First-principles data

Q: What does r2SCAN give for RhNa3O4 (space group I4/mmm)?
A: The formation energy is -1.21 eV per atom.